First-principles data

Y₆N₅F (C2/m); anisotropic Eliashberg theory in r2SCAN; anisotropic Migdal–Eliashberg critical temperature Tc calculated with r²SCAN 0.0 K
Ni2TiO4 (Cmmm); r²SCAN; formation energy -2.0 eV/atom
MoK₃O₄ (Pmn2₁); HSE06, on the structure from r2SCAN; high-frequency dielectric constant 2.55
TaCu₂RbSe₄ (Ama2); r²SCAN; G-modulus 11 GPa; E-modulus 28 GPa
InPt₅P (111) surface (P4/mmm); r²SCAN; E_vac − EF 5.0 eV
V₂Al₄O₉ (P-3c1); r2SCAN+U; G-modulus 128 GPa; E-modulus 328 GPa
Ga₃Cu₅Sc₂ (Cmc2₁); linear response in r2SCAN; electron-phonon coupling strength 0.32
In2AlN3 (P63mc); r²SCAN; ρ 5.98 g/cc; atomisation energy per atom 4.29 eV/atom
Mn3Fe (P4/mmm), (100) surface; r²SCAN; surface energy σ 2.1 J/m2
monoclinic ScOF (P21/c); a photodiode's simulation (drift-diffusion, with HSE06's gap and AMSET on r2SCAN's bands); quantum efficiency η at λ = 193 nm 0.00 %
CdTe, temperature: 300; HSE; maximum directional lattice thermal conductivity κ_lat at T = 300 K (BTE with HSE06 force constants) 6.83 W m⁻¹ K⁻¹; direction-averaged LTC in the isotopically pure limit at 300 K (phonon BTE at the HSE06 level) 6.96 W m⁻¹ K⁻¹; fraction of the scattering of heat-carrying phonons arising from four-phonon (4ph) processes in an HSE06 Boltzmann transport calculation at 300 K 23.6 %; phonon mean-free-path at a normalised accumulated thermal conductivity of 0.5 at 300 K (Peierls–Boltzmann equation, HSE06) 178.2 nm; κph(300 K) along a from HSE06 Boltzmann transport calculations 6.83 W m⁻¹ K⁻¹; lattice thermal conductivity along the b axis at 300 K from the Boltzmann transport equation with HSE06 6.83 W m⁻¹ K⁻¹ [experimental value: thermal conductivity = 6.2 W/(m K)]
Zn₂Si₂AsP₃ (C2); HSE; calculated direct gap Eg^dir 1.87 eV
Dy₂SrO₄ (100) surface (Pnma); r²SCAN; surface energy σ 1.2 J/m2
Al₂GeSe (I-42d); r2SCAN+rVV10; bulk modulus K 65 GPa
SnKO₂ (P-1); HSE; calculated VBM–CBM gap 3.6 eV
Dy2Rh3In (P-3m1); r²SCAN; atomic volume 18 Å³/atom